1. SrCu9Si4(3 0 1) slab [I4/mcm, No. 140]: r²SCAN E_surf 1.55 J/m^2